Computed values

## In-Ga-Zn oxide (amorphous, 2:2:1 metal atomic ratio), O atom (bonded to 2 In and 1 Ga; 3.84 Å from the defect) at interstitial H (charge -1; as a hydroxyl; nearest metals Ga at 2.4 Å, Zn at 2.4 Å, Ga at 2.6 Å, In at 2.8 Å and Zn at 2.9 Å)
DFT-r2SCAN results
remark: not checked against measurements; a learned potential made the glass; it may ionize in a larger cell; metals trap two of the electrons, and in HSE06 such forms are almost never as stable as charge +1; without the cell's charged background, about 0.2 eV higher per unit of positive charge; with the core hole its sign may differ
initial-state ΔBE(O 1s) vs. the O mean in the defect-free film: 0.03 eV
initial-state contribution to the O 1s binding energy shift, referenced to the same atom with no defect present: -0.09 eV